First-principles data

a substrate-free Hf0.5Zr0.5O2 film 8 cation layers thick, cut parallel to the (100) plane of the tetragonal P42/nmc crystal (indexing cell: 3.6 × 3.6 × 5.2 Å, cation order: alternating Hf/Zr planes, H2O coverage: 5 per 37 Å² cell on each face) was studied in r²SCAN+rVV10 (remark: not checked against measurements; some molecules are loosely bound and turn easily; sensitive to the arrangement of H), where its average bond length d_avg in cation layer 1 counted from the side where the vacuum level is higher equals 2.106 Å, its average bond length d_avg in cation layer 2 counted from the side where the vacuum level is higher equals 2.160 Å, its average bond length d_avg in cation layer 3 counted from the side where the vacuum level is higher equals 2.154 Å, its average bond length d_avg in cation layer 4 counted from the side where the vacuum level is higher equals 2.152 Å, its average bond length d_avg in cation layer 5 counted from the side where the vacuum level is higher equals 2.150 Å and its average bond length d_avg in cation layer 6 counted from the side where the vacuum level is higher equals 2.140 Å.
Within r²SCAN+rVV10, a substrate-free ZrO2 film 2 cation layers thick, cut parallel to the (001) plane of the tetragonal P42/nmc crystal (indexed with a = 3.6 Å, b = 3.6 Å, c = 5.2 Å, slab cell relaxed in plane, per-area values normalized to the as-cut area, no adsorbates) (remark: not checked against measurements) is found to have a mean cation–anion bond length in cation layer 1 (numbered from the surface, average of the two faces) of 2.057 Å.